DFT results

[SevenNet-l3i5 (machine-learned potential)] Ag2CaSnSe4 in I-42m, #121: formation enthalpy = -0.6 eV/atom
[SevenNet-l3i5 (machine-learned potential)] Ca2Ni3As in R-3m, #166: formation enthalpy = -0.4 eV/atom
[HSE] Ir2Hg5 in C2/m, #12: formation enthalpy = 0.3 eV/atom
[GGA-PBEsol] Mg3Hg3Se5Te in P3m1, #156: formation enthalpy = -0.7 eV/atom
[PET-MAD-S 1.6 (machine-learned potential)] FrRb3I4 in Cmmm: formation enthalpy = -1.8 eV/atom
[GGA-PBEsol] Ga4PAs2Sb in I-4, #82: formation enthalpy = -0.3 eV/atom
[HSE] SrCu2 in Fd-3m, #227 (remark: doubtful: it includes the strain energy of another functional's geometry): formation enthalpy = 0.1 eV/atom
[PET-OMat-S (machine-learned potential)] MgHfIrAl in F-43m, #216: formation enthalpy = -0.6 eV/atom
[SevenNet-0 (machine-learned potential)] Lu2Mn3NiGe4 in C222, #21: formation enthalpy = -0.5 eV/atom
[WC] GaBr2I in P63/mmc, #194 (remark: doubtful: it includes the strain energy of another functional's geometry): formation enthalpy = -0.4 eV/atom
[r²SCAN] Au2SiSb in R-3m, #166: formation enthalpy = 0.1 eV/atom
[MACE-MPA-0 (machine-learned potential)] Nb2Ru in P-3m1, #164: formation enthalpy = -0.2 eV/atom